{"formula": "rhombohedral FeBiLa₂O₆", "sg": "R3, rhombohedral", "case": "neutral Cu interstitial defect (Cuᵢ), 30-atom simulation cell, with respect to the elemental phases", "xc": "HSE06", "defect formation energy [eV]": 1.8}
{"formula": "hexagonal Al₂ScB₆", "sg": "P6/mmm, hexagonal", "case": "neutral Al on the B site (AlB), 54-atom simulation cell, with respect to the elemental phases", "xc": "PET-OMat-S (machine-learned potential)", "defect formation energy [eV]": 4.1}
{"formula": "ScTi2Pt9", "sg": "P4/mmm", "case": "neutral H interstitial, 24-atom cell, from the pure elements", "xc": "PET-MAD-S 1.6 (machine-learned potential)", "defect formation energy [eV]": 0.8}
{"formula": "orthorhombic PtLa", "sg": "Cmcm, orthorhombic", "case": "neutral vacant Pt site (VPt), 24-atom supercell, La-rich conditions", "xc": "r2SCAN", "defect formation energy [eV]": -0.1}